First-principles data

nitrided SiO2 on Si(001), Si atom (bonded to 3 Si at 2.30 to 2.41 Å; 0.0 Å from the defect's centre; 1.0 Å into the Si from the interface) at a Si dangling bond (backed by three Si, a centre of the Pb family) (charge -1; 1.0 Å into the Si from the interface) in a stack by HSE06 (remark: one small model of the interface) → Si IAO charge (ground state) -0.39 e